Simulation summary

With r²SCAN, we obtain for substitutional Cu_Si at the coincidence boundary between B20 CoSi (001) and TaN (0001) in the WC structure with Ta termination (Si-site substitutional solute 3.1 Å off the interface plane, 1 solute per 1.54 nm², 8:21 surface-cell ratio, 0° in-plane rotation, TaN under -0.5% and -1.5% strain) (remark: not checked against measurements; an idealized interface, with no sites tried inside the TaN; r2SCAN probably overstates its magnetism; the host has moments that may be an artifact; the interface was relaxed in a higher electronic state) a segregation energy from a substitutional site in bulk CoSi (negative if bound) of -0.57 eV.

With r²SCAN, we obtain for Cl substituting for Si at the coincidence interface of B20 CoSi(001) with Ru(0001) (substituting on the most compressed Si site, one solute atom per 0.96 nm², matched at 5:15 surface cells, rotated by 11.6°, Ru strained by 2.5% and -1.4%) (remark: not checked against measurements; an idealized interface, with no sites tried inside the Ru; r2SCAN probably overstates its magnetism; may not be fully relaxed; the host has moments that may be an artifact; the interface was relaxed in a higher electronic state) a segregation energy from a substitutional site in bulk CoSi (negative if bound) of -0.34 eV.